Within r2SCAN, Ca2Mg5Si8O22(OH)2 (space group C2/m) is found to have a non-SOC r2SCAN band gap of 5.79 eV.
Within HSE06, Ag2Cr2PS6 (space group C2/m) is found to have a computed direct band gap of 1.16 eV.
Within r2SCAN shifted to the HSE06 gap, BaHo4Si5O17 (space group P21/m) is found to have a b-axis refractive index at 589 nm of 1.71, an index of refraction along c at a wavelength of 589 nm of 1.73 and a refractive index at 589 nm normal to the bc plane of 1.74.
FeCoP2 (space group P21/m) was studied in r2SCAN, where its abs. cross section per particle volume (small sphere in water, 400–700 nm) equals 12 μm²/μm³ and its abs. cross section per particle volume (small sphere in water, 700–1350 nm) equals 3.7 μm²/μm³.
TiFeNiPt (space group Pmmm) was studied in r2SCAN, where its Ti 3d partial density of states at the Fermi level per eV per Ti atom equals 0.38, its Fe 3d partial density of states at the Fermi level per eV per Fe atom equals 0.49, its Ni 3d partial density of states at the Fermi level per eV per Ni atom equals 0.26 and its Pt 5d partial density of states at the Fermi level per eV per Pt atom equals 0.087.
MgIn2Ge (space group P4/mmm) was studied in r2SCAN, where its abs(CQ) for In equals 61.4 MHz, its maximum indium nuclear quadrupole resonance (NQR) frequency equals 10.2 MHz, its zz component of the Ge electric-field-gradient tensor in its principal axis system equals 6.70 ×10²¹ V/m², its asymmetry parameter of the electric field gradient at Ge equals 0.00, its abs(CQ) for Ge equals 31.7 MHz and its maximum germanium nuclear quadrupole resonance (NQR) frequency equals 5.29 MHz.
Within r2SCAN, Sr2Pb (space group Pnma) is found to have a dNN(Sr–Pb) of 3.35 Å.
Ti2AgZn (space group P4/mmm) was studied in r2SCAN, where its electronic DOS at the Fermi energy equals 0.58 per eV per atom.
Within r2SCAN shifted to the HSE06 gap, Ce3BeCrS7 (space group P63) is found to have a computed blueshift of the absorption onset from the bandgap of 0.03 eV, a direct absorption onset at α = 10 μm⁻¹ of 2.17 eV, an absorption coefficient at 589 nm from direct transitions of 0.00 per μm and an ideal solar conversion efficiency of a 0.5 micron thick PV cell without phonon-assisted absorption of 17.9 %.
Within r2SCAN, La2Rh4PtGe3 (space group P-4m2) is found to have a La 5d partial density of states at the Fermi level per eV per La atom of 0.53, a La 4f partial density of states at the Fermi level per eV per La atom of 0.084, a Rh 4d partial density of states at the Fermi level per eV per Rh atom of 0.52, a Pt 5d partial density of states at the Fermi level per eV per Pt atom of 0.69, a Ge 4s partial density of states at the Fermi level per eV per Ge atom of 0.046 and a Ge 4p partial density of states at the Fermi level per eV per Ge atom of 0.35.
C17H17NO4Zn (space group C2) was studied in HSE06, where its computed direct band gap equals 5.15 eV and its computed band gap in the presence of spin-orbit coupling equals 5.14 eV.
Fe5Co6Ir (space group Cmmm) was studied in r2SCAN, where its mean Bader atomic volume of iron equals 10.8 Å³, its mean Bader atomic volume of cobalt equals 11.5 Å³ and its mean Bader atomic volume of iridium equals 17.6 Å³.